Simulation summary

* gaseous IrCp(vtms)(CO), name: carbonyl(cyclopentadienyl)(vinyltrimethylsilane)iridium: ωB97M-V//ωB97X-D3(BJ) (remark: the ion is at best metastable) C 2p weight in the excess-electron MO of the relaxed anion 45 %, Ir 5d weight in the excess-electron MO of the relaxed anion 36 %, C 2s weight in the excess-electron MO of the relaxed anion 9 %, residual weight of the relaxed anion's extra-electron orbital after projecting out the occupied free-atom shells 6 %, rms radius of the anion orbital holding the extra electron after geometry relaxation 2.2 Å